Computed values

Q: What does PET-MAD-S 1.6 (machine-learned potential) give for GaAlBSb3 [P3m1, trigonal]?
A: The ΔEf is 0.10 eV per atom.

Q: What does PET-OMat-S (machine-learned potential) give for Pb3Zn3S2Se4 [P4mm, tetragonal]?
A: The ΔEf is -0.40 eV per atom.

Task: estimate the PBEsol result for TiMoSe2Te2 [P-6m2, hexagonal] (remark: doubtful: it includes the strain energy of another functional's geometry).
Answer: ΔEf -0.60 eV per atom

Q: What does r²SCAN give for L12-ordered Cu3Ag?
A: The ΔEf is 0.09 eV per atom.

Q: What does PBE give for CGe2Si5 [R3m, rhombohedral]?
A: The ΔEf is 0.26 eV per atom.

Q: What does LDA give for Mn2PtNi5 [P4/mmm, tetragonal] (remark: doubtful: it includes the strain energy of another functional's geometry)?
A: The ΔEf is -0.03 eV per atom.

Task: estimate the LDA result for NiSi2 (nickel disilicide) [I4/mmm, tetragonal].
Answer: ΔEf 0.02 eV per atom
Measurements on NiSi2 (Fm-3m) find a formation enthalpy of -86.5 kJ/mol (298 K).

Q: What does rVV10 give for PtCoNi2B2 [Fmm2, orthorhombic]?
A: The ΔEf is -0.11 eV per atom.

Q: What does PBE+D3(BJ) give for Bi2O2Te (bismuth oxytelluride) [I4/mmm, tetragonal] (remark: doubtful: it includes the strain energy of another functional's geometry)?
A: The ΔEf is -0.96 eV per atom.

Q: What does WC give for TaMoCN [P3m1, trigonal] (remark: doubtful: it includes the strain energy of another functional's geometry)?
A: The ΔEf is -0.69 eV per atom.

Q: What does optB86b-vdW give for half-Heusler MgNiBi?
A: The ΔEf is -0.22 eV per atom.

Q: What does LAK give for SrFe2TiO6 [R32] (remark: not the ground state; doubtful: it includes the strain energy of another functional's geometry)?
A: The ΔEf is -2.27 eV per atom.

Q: What does PBE give for DyCo6Ge6 [P6/mmm, hexagonal]?
A: The ΔEf is -0.34 eV per atom.

Task: estimate the PBEsol result for Sr2BiNbO6 [Pmm2, orthorhombic].
Answer: ΔEf -2.46 eV per atom

Q: What does r²SCAN give for LaHfNO2 [I212121, orthorhombic]?
A: The ΔEf is -3.21 eV per atom.

Task: estimate the PBEsol result for KBiPb2O6 [I-42m, tetragonal].
Answer: ΔEf -1.07 eV per atom

Q: What does PBE give for Zn6Se3TeS2 [P2, monoclinic] (remark: doubtful: it includes the strain energy of another functional's geometry)?
A: The ΔEf is -0.50 eV per atom.

Task: estimate the r²SCAN result for MgRuP2 [R3m].
Answer: ΔEf -0.18 eV per atom

Task: estimate the LDA result for SrPd2AsGe [I4mm, tetragonal] (remark: doubtful: it includes the strain energy of another functional's geometry).
Answer: ΔEf -0.81 eV per atom

Q: What does PBE+U give for Cs3CuNiO4 [Cmcm]?
A: The ΔEf is -1.29 eV per atom.

Q: What does revPBE give for LaLuTa2S8 [Cm, monoclinic] (remark: doubtful: it includes the strain energy of another functional's geometry)?
A: The ΔEf is -1.20 eV per atom.

Q: What does PBE give for SiZrCrN3 [P3m1, trigonal]?
A: The ΔEf is -0.69 eV per atom.

Q: What does PET-OMat-S (machine-learned potential) give for Ag6NBr3 [Fm-3m, cubic]?
A: The ΔEf is 0.17 eV per atom.

Task: estimate the MACE-MPA-0 (machine-learned potential) result for YLaSb2Te2 [P4mm, tetragonal].
Answer: ΔEf -1.20 eV per atom

Q: What does MACE-MPA-0 (machine-learned potential) give for Ce3TiO8 [P4/mmm, tetragonal]?
A: The ΔEf is -3.36 eV per atom.

Task: estimate the WC result for NaW2O4 [Fd-3m, cubic] (remark: doubtful: it includes the strain energy of another functional's geometry).
Answer: ΔEf -1.45 eV per atom

Task: estimate the PBE result for Cs2TlInF6 [Fm-3m, cubic].
Answer: ΔEf -2.54 eV per atom

Task: estimate the PBEsol result for CoAs (cobalt arsenide) [P63/mmc, hexagonal] (remark: doubtful: it includes the strain energy of another functional's geometry).
Answer: ΔEf -0.31 eV per atom
In the lab, CoAs (Pnma) shows a formation enthalpy of -40.6 kJ/mol (298.15 K).

Task: estimate the PBE result for Ba2CrSi2O8 [P4bm, tetragonal].
Answer: ΔEf -2.70 eV per atom

Q: What does r²SCAN give for GaAsP2Se6 [P21, monoclinic] (remark: doubtful: it includes the strain energy of another functional's geometry)?
A: The ΔEf is -0.09 eV per atom.

Q: What does PBE give for Al2Mo [P-3m1, trigonal] (remark: doubtful: it includes the strain energy of another functional's geometry)?
A: The ΔEf is -0.14 eV per atom.

Q: What does PBE give for Ag2IBr [Imm2]?
A: The ΔEf is -0.33 eV per atom.